Compound; Symmetry; Case; Method; Remark; B_0 [GPa]
RuRh2Ga3; P4/mmm; -; MACE-MPA-0 (machine-learned potential); -; 190
Au3Bi; Pmmn; -; DFT (PBEsol); -; 112
NpN; Fm-3m; -; hybrid DFT (HSE06); doubtful; 192
CdZn6Se7; R3m; -; Stillinger-Weber (force field); -; 63
KAuCdS2; P2/c; -; PET-MAD-S 1.6 (machine-learned potential); -; 24
Ta3SnC; Cmcm; -; DFT (r2SCAN); -; 190
Ba5As2OSe; P4/mmm; -; DFT (PBEsol); -; 40
HfPdNiGa; F-43m; at the lattice parameters of TiPdNiGa; DFT (PBEsol); -; 256
Cd2BiPO6; Cmc21; -; MACE-MPA-0 (machine-learned potential); -; 91
Ca2Pd2Zn; Immm; -; DFT (PBEsol); -; 71
Rb2NaBi; P63/mmc; -; DFT (PBEsol); -; 12
GaAlBAs3; Cm; -; DFT (PBEsol); -; 86
GdCoAl2; Cmmm; -; MACE-MPA-0 (machine-learned potential); -; 87
Ga2CS; I-42d; at the lattice parameters of Al2CS; SevenNet-l3i5 (machine-learned potential); -; 111
V2MoIr9; P4/mmm; -; DFT (r2SCAN); -; 352
Mg2PtAl; P63/mmc; -; DFT (r2SCAN); -; 98
FeNi2Au; R-3m; -; PET-OMat-S (machine-learned potential); -; 162
CaCoNi3O8; R-3m; -; DFT (PBEsol); -; 102
NbRu5Al4; P4/mmm; -; DFT (r2SCAN); -; 224
ScGaWO6; P-31c; -; DFT (PBEsol); -; 177
Rb2LiHoF6; Fm-3m; -; SevenNet-l3i5 (machine-learned potential); -; 36
CeRuCr; Imma; -; PET-OMat-S (machine-learned potential); not the ground state; 125
ZrCo6Ge4Si2; P-6m2; -; PET-OMat-S (machine-learned potential); -; 178
Co3Al4; I4/mmm; -; DFT (PBEsol); -; 151